1. CaHf4Rh5 [P4/mmm]: r2SCAN meta-GGA absorptive part of the interband relative permittivity at 3 eV 9.9, absorptive part of the interband relative permittivity at 5 eV 11
2. Y4Ga12Sn [Im-3m]: r2SCAN meta-GGA absorptive part of the interband relative permittivity at 0.5 eV 101, absorptive part of the interband relative permittivity at 0.75 eV 69, absorptive part of the interband relative permittivity at 1 eV 55, absorptive part of the interband relative permittivity at 1.25 eV 58, absorptive part of the interband relative permittivity at 1.5 eV 50, absorptive part of the interband relative permittivity at 2 eV 30
3. LaAuZnGe2 [I-4m2, no. 119]: r2SCAN meta-GGA absorptive part of the interband relative permittivity at 3 eV 18, absorptive part of the interband relative permittivity at 5 eV 7.9
4. CaMg3 [Fm-3m, no. 225]: r2SCAN meta-GGA absorptive part of the interband relative permittivity at 3 eV 5.9, absorptive part of the interband relative permittivity at 5 eV 1.5
5. BaMg9In2 [I41/amd, no. 141]: r2SCAN meta-GGA absorptive part of the interband relative permittivity at 0.5 eV 80, absorptive part of the interband relative permittivity at 0.75 eV 64, absorptive part of the interband relative permittivity at 1 eV 62, absorptive part of the interband relative permittivity at 1.25 eV 61, absorptive part of the interband relative permittivity at 1.5 eV 44, absorptive part of the interband relative permittivity at 2 eV 24
6. CaZnGa [Pnma, no. 62]: r2SCAN meta-GGA absorptive part of the interband relative permittivity at 0.5 eV 26, absorptive part of the interband relative permittivity at 0.75 eV 27, absorptive part of the interband relative permittivity at 1 eV 32, absorptive part of the interband relative permittivity at 1.25 eV 21, absorptive part of the interband relative permittivity at 1.5 eV 21, absorptive part of the interband relative permittivity at 2 eV 26
7. Ba2PtGe [Amm2, no. 38]: r2SCAN meta-GGA absorptive part of the interband relative permittivity at 0.5 eV 21, absorptive part of the interband relative permittivity at 0.75 eV 18, absorptive part of the interband relative permittivity at 1 eV 17, absorptive part of the interband relative permittivity at 1.25 eV 13, absorptive part of the interband relative permittivity at 1.5 eV 13, absorptive part of the interband relative permittivity at 2 eV 8.1
8. Ca3Rh4Ge4 [I-43m, no. 217]: r2SCAN meta-GGA absorptive part of the interband relative permittivity at 0.5 eV 69, absorptive part of the interband relative permittivity at 0.75 eV 52, absorptive part of the interband relative permittivity at 1 eV 38, absorptive part of the interband relative permittivity at 1.25 eV 18, absorptive part of the interband relative permittivity at 1.5 eV 13, absorptive part of the interband relative permittivity at 2 eV 13
9. CaAuZnAl2 [Imm2, no. 44]: r2SCAN meta-GGA absorptive part of the interband relative permittivity at 0.5 eV 38, absorptive part of the interband relative permittivity at 0.75 eV 22, absorptive part of the interband relative permittivity at 1 eV 20, absorptive part of the interband relative permittivity at 1.25 eV 23, absorptive part of the interband relative permittivity at 1.5 eV 20, absorptive part of the interband relative permittivity at 2 eV 17
10. Cu3Ag [C2/m, no. 12]: r2SCAN meta-GGA absorptive part of the interband relative permittivity at 3 eV 6.1, absorptive part of the interband relative permittivity at 5 eV 5.3
11. half-Heusler MnNiSb [F-43m]: r2SCAN meta-GGA absorptive part of the interband relative permittivity at 3 eV 14, absorptive part of the interband relative permittivity at 5 eV 10
12. RbIrCdIn2 [P4/mmm, no. 123]: r2SCAN meta-GGA absorptive part of the interband relative permittivity at 3 eV 13, absorptive part of the interband relative permittivity at 5 eV 5.2
13. Co2Pt3Cu [P4/mmm]: r2SCAN meta-GGA absorptive part of the interband relative permittivity at 0.5 eV 47, absorptive part of the interband relative permittivity at 0.75 eV 54, absorptive part of the interband relative permittivity at 1 eV 40, absorptive part of the interband relative permittivity at 1.25 eV 35, absorptive part of the interband relative permittivity at 1.5 eV 36, absorptive part of the interband relative permittivity at 2 eV 26
14. Mg8Ru [I4/mmm]: r2SCAN meta-GGA absorptive part of the interband relative permittivity at 3 eV 11, absorptive part of the interband relative permittivity at 5 eV 2.2
15. TaNbGe2As2 [P4mm, no. 99]: r2SCAN meta-GGA absorptive part of the interband relative permittivity at 3 eV 22, absorptive part of the interband relative permittivity at 5 eV 21
16. Mg2PdAu5 [Pbam, no. 55]: r2SCAN meta-GGA absorptive part of the interband relative permittivity at 0.5 eV 133, absorptive part of the interband relative permittivity at 0.75 eV 60, absorptive part of the interband relative permittivity at 1 eV 30, absorptive part of the interband relative permittivity at 1.25 eV 19, absorptive part of the interband relative permittivity at 1.5 eV 15, absorptive part of the interband relative permittivity at 2 eV 10
17. α-tungsten monoboride [I41/amd, no. 141]: r2SCAN meta-GGA absorptive part of the interband relative permittivity at 0.5 eV 80, absorptive part of the interband relative permittivity at 0.75 eV 59, absorptive part of the interband relative permittivity at 1 eV 42, absorptive part of the interband relative permittivity at 1.25 eV 44, absorptive part of the interband relative permittivity at 1.5 eV 33, absorptive part of the interband relative permittivity at 2 eV 30
18. Ac2Ni2Se [R-3m]: r2SCAN+rVV10 absorptive part of the interband relative permittivity at 0.5 eV 22, absorptive part of the interband relative permittivity at 0.75 eV 13, absorptive part of the interband relative permittivity at 1 eV 15, absorptive part of the interband relative permittivity at 1.25 eV 20, absorptive part of the interband relative permittivity at 1.5 eV 17, absorptive part of the interband relative permittivity at 2 eV 10
19. Sc3Cu2Au [P-3m1]: r2SCAN meta-GGA absorptive part of the interband relative permittivity at 3 eV 8.0, absorptive part of the interband relative permittivity at 5 eV 8.8
20. BaCa2MgPt [P4/mmm, no. 123]: r2SCAN meta-GGA absorptive part of the interband relative permittivity at 3 eV 5.8, absorptive part of the interband relative permittivity at 5 eV 3.5
21. UOS (uranium(IV) oxysulfide) [P4/nmm, no. 129]: r2SCAN meta-GGA absorptive part of the interband relative permittivity at 3 eV 5.5, absorptive part of the interband relative permittivity at 5 eV 4.5
22. Y2Rh2Ga [C2/c, no. 15]: r2SCAN meta-GGA absorptive part of the interband relative permittivity at 3 eV 15, absorptive part of the interband relative permittivity at 5 eV 6.8
23. CaCuGa [Pnma, no. 62]: r2SCAN meta-GGA absorptive part of the interband relative permittivity at 0.5 eV 62, absorptive part of the interband relative permittivity at 0.75 eV 49, absorptive part of the interband relative permittivity at 1 eV 37, absorptive part of the interband relative permittivity at 1.25 eV 24, absorptive part of the interband relative permittivity at 1.5 eV 17, absorptive part of the interband relative permittivity at 2 eV 16
24. Ir2InB2 [Fddd]: r2SCAN meta-GGA absorptive part of the interband relative permittivity at 0.5 eV 11, absorptive part of the interband relative permittivity at 0.75 eV 17, absorptive part of the interband relative permittivity at 1 eV 16, absorptive part of the interband relative permittivity at 1.25 eV 12, absorptive part of the interband relative permittivity at 1.5 eV 9.3, absorptive part of the interband relative permittivity at 2 eV 13
25. MgPtZn4 [P6/mmm]: r2SCAN meta-GGA absorptive part of the interband relative permittivity at 3 eV 12, absorptive part of the interband relative permittivity at 5 eV 6.5
26. CsCl-type uranium monobismuthide: r2SCAN+rVV10 absorptive part of the interband relative permittivity at 3 eV 15, absorptive part of the interband relative permittivity at 5 eV 14
27. Nb5Rh6Au [Immm, no. 71]: r2SCAN meta-GGA absorptive part of the interband relative permittivity at 3 eV 24, absorptive part of the interband relative permittivity at 5 eV 11
28. La3Cu2Sn7 [Cmmm]: r2SCAN meta-GGA absorptive part of the interband relative permittivity at 0.5 eV 96, absorptive part of the interband relative permittivity at 0.75 eV 67, absorptive part of the interband relative permittivity at 1 eV 46, absorptive part of the interband relative permittivity at 1.25 eV 38, absorptive part of the interband relative permittivity at 1.5 eV 28, absorptive part of the interband relative permittivity at 2 eV 21
29. PdPtAu [C2/m, no. 12]: r2SCAN meta-GGA absorptive part of the interband relative permittivity at 0.5 eV 110, absorptive part of the interband relative permittivity at 0.75 eV 111, absorptive part of the interband relative permittivity at 1 eV 64, absorptive part of the interband relative permittivity at 1.25 eV 44, absorptive part of the interband relative permittivity at 1.5 eV 30, absorptive part of the interband relative permittivity at 2 eV 18
30. La4SbP2O [Cmcm, no. 63]: r2SCAN+rVV10 absorptive part of the interband relative permittivity at 0.5 eV 11, absorptive part of the interband relative permittivity at 0.75 eV 6.2, absorptive part of the interband relative permittivity at 1 eV 2.7, absorptive part of the interband relative permittivity at 1.25 eV 3.7, absorptive part of the interband relative permittivity at 1.5 eV 4.0, absorptive part of the interband relative permittivity at 2 eV 6.3
31. SrPt4Ga2Al [R-3m, no. 166]: r2SCAN meta-GGA absorptive part of the interband relative permittivity at 3 eV 7.8, absorptive part of the interband relative permittivity at 5 eV 5.8
32. Tl2SnTe5 [I4/mcm, no. 140]: r2SCAN+rVV10 absorptive part of the interband relative permittivity at 0.5 eV 1.1, absorptive part of the interband relative permittivity at 0.75 eV 1.6, absorptive part of the interband relative permittivity at 1 eV 12, absorptive part of the interband relative permittivity at 1.25 eV 24, absorptive part of the interband relative permittivity at 1.5 eV 21, absorptive part of the interband relative permittivity at 2 eV 15